DFT results

r2SCAN+rVV10 shifted to the HSE06 gap gives In2Sr5P6 (No. 55) a long-wavelength limit of the optical refractive index n∞ of 2.92, an electronic dielectric constant of 8.55, an optical constant n at 589 nm of 3.52, a Δn(λ → ∞) of 0.211, a Δn at 589 nm of 0.574 and a direct absorption onset at α = 1 μm⁻¹ of 1.68 eV.

r2SCAN shifted to the HSE06 gap gives Ba2NF (No. 164) a long-wavelength limit of the optical refractive index n∞ of 2.30, an electronic dielectric constant of 5.31, an optical constant n at 589 nm of 2.50, a Δn(λ → ∞) of 0.095, a Δn at 589 nm of 0.119 and a direct absorption onset at α = 1 μm⁻¹ of 2.64 eV.

r2SCAN+U shifted to the HSE06 gap predicts that MnNa6O4 (No. 186) has a long-wavelength limit of the optical refractive index n∞ of 1.73, an electronic dielectric constant of 3.01, an optical constant n at 589 nm of 1.88, a Δn(λ → ∞) of 0.033, a Δn at 589 nm of 0.066 and a direct absorption onset at α = 1 μm⁻¹ of 1.94 eV.

r2SCAN shifted to the HSE06 gap + SOC predicts that matlockite-type bismuthyl iodide has a long-wavelength limit of the optical refractive index n∞ of 2.77, an electronic dielectric constant of 7.69, an optical constant n at 589 nm of 3.20, a Δn(λ → ∞) of 0.275, a Δn at 589 nm of 0.468 and a direct absorption onset at α = 1 μm⁻¹ of 2.17 eV.